Calculated properties

unmodified cobalt (0001), ordered monolayer of the alcohol C10H5F17O (R-OH → RO* + ½ H2, R = 1H,1H,2H,2H-perfluorodecyl), surface density 3.81 molecules per nm², 2 in each cell by rev-vdW-DF2 (remark: not checked against measurements; uncertain by about 0.2 μB) → adsorption-induced change in the spin magnetic moment of the ferromagnetic slab 0.0 μB per molecule
unmodified nickel (111), ordered monolayer of the phosphonic acid C11H25O4P (R-PO(OH)2 → RPO3H* + ½ H2, R = 11-hydroxyundecyl), surface density 3.21 molecules per nm², 1 in each cell by r²SCAN+rVV10 on rev-vdW-DF2 geometries (remark: not checked against measurements; uncertain by about 0.2 μB) → adsorption-induced change in the spin magnetic moment of the ferromagnetic slab 0.2 μB per molecule